Simulation summary

A Ga atom (bonded to 4 O at 1.80 to 1.89 Å) (the higher in coupling of 2 such) in amorphous InGaZnO4 (cooled at 270 K/ps) (defect-free, quenched sample 8) was studied in r2SCAN with semicore states (remark: such values missed their lab check; a learned potential made the glass), where its NQCC C_Q for Ga-71 equals -13.6 MHz.